First-principles data

## gaseous GaEt2⁻, singlet, anion of: diethylgallium
ωB97X-D3(BJ) results
ZPE correction: 3.429 eV

## gaseous RuF(CO)2⁻, singlet, anion of: dicarbonylfluororuthenium
ωB97X-D3(BJ) results
ZPE correction: 0.506 eV
lowest harmonic vibrational wavenumber: 70 cm-1
highest normal-mode frequency (harmonic): 2009 cm-1

## gaseous SnF4(PMe3), name: tetrafluoro(trimethylphosphine)tin
ωB97X-D3(BJ) results
ZPE correction: 3.365 eV

## gaseous ReO2F⁻, doublet, anion of: fluorodioxorhenium
ωB97X-D3(BJ) results
ZPE correction: 0.199 eV

## gaseous Si(NH2)(OMe)2, name: amidodimethoxosilicon
ωB97X-D3(BJ) results
ZPE correction: 3.037 eV

## gaseous OF, name: oxygen monofluoride
ωB97X-D3(BJ) results
ZPE correction: 0.073 eV
harmonic wavenumber (ωe): 1176 cm-1

## gaseous TiCl3(OCH2CF3)⁺, doublet, rearranged, cation of: trichloro(2,2,2-trifluoroethoxo)titanium
ωB97X-D3(BJ) results
ZPE correction: 1.428 eV

## gaseous CHF=CH, name: 2-fluorovinyl radical
ωB97X-D3(BJ) results
ZPE correction: 0.833 eV
lowest harmonic vibrational wavenumber: 433 cm-1
highest normal-mode frequency (harmonic): 3328 cm-1

## gaseous BH2(PH3)⁻, singlet, rearranged, anion of: dihydrido(phosphine)boron
ωB97X-D3(BJ) results
ZPE correction: 1.235 eV
lowest harmonic vibrational wavenumber: 224 cm-1
highest normal-mode frequency (harmonic): 2369 cm-1

## gaseous SiFBrI2⁺, doublet, cation of: bromofluorodiiodosilane
ωB97X-D3(BJ) results
ZPE correction: 0.179 eV
lowest harmonic vibrational wavenumber: 76 cm-1
highest normal-mode frequency (harmonic): 984 cm-1

## gaseous InMe2⁺, singlet, cation of: dimethylindium
ωB97X-D3(BJ) results
ZPE correction: 1.965 eV

## gaseous Ti(SMe)4⁻, doublet, anion of: tetrakis(methanethiolato)titanium
ωB97X-D3(BJ) results
ZPE correction: 4.241 eV

## gaseous SeH(NEtMe), name: (ethylmethylamido)hydridoselenium
ωB97X-D3(BJ) results
ZPE correction: 3.248 eV

## gaseous PH2⁺, singlet, cation of: phosphorus dihydride
ωB97X-D3(BJ) results
ZPE correction: 0.374 eV

## gaseous AlMe2(OtBu)⁻, doublet, anion of: (tert-butoxo)dimethylaluminium
ωB97X-D3(BJ) results
remark: the ion is at best metastable
ZPE correction: 5.335 eV

## gaseous RhCl3⁺, quartet, cation of: rhodium trichloride
ωB97X-D3(BJ) results
remark: a ground state's spin is unsure
ZPE correction: 0.107 eV

## gaseous Rh(Me-amd)2⁺, singlet, cation of: bis(N,N'-dimethylacetamidinato)rhodium
ωB97X-D3(BJ) results
remark: a ground state's spin is unsure
ZPE correction: 7.186 eV

## gaseous SnMe(OMe)⁺, doublet, cation of: methoxo(methyl)tin
ωB97X-D3(BJ) results
ZPE correction: 2.090 eV

## gaseous Ta(O)H2⁺, singlet, cation of: dihydridooxotantalum
ωB97X-D3(BJ) results
ZPE correction: 0.439 eV

## gaseous GaFCl, name: chlorofluorogallium
ωB97X-D3(BJ) results
ZPE correction: 0.076 eV

## gaseous RhCl(OH)⁺, triplet, cation of: chloro(hydroxo)rhodium
ωB97X-D3(BJ) results
ZPE correction: 0.400 eV

## gaseous MnCp⁻, sextet, anion of: (cyclopentadienyl)manganese
ωB97X-D3(BJ) results
ZPE correction: 2.259 eV

## gaseous PCl2(NHMe)⁻, doublet, in loosely held pieces, anion of: dichloro(methylamino)phosphine
ωB97X-D3(BJ) results
ZPE correction: 1.539 eV

## gaseous GaMe3(PH3)⁻, doublet, anion of: trimethyl(phosphine)gallium
ωB97X-D3(BJ) results
remark: the ion is at best metastable
ZPE correction: 3.483 eV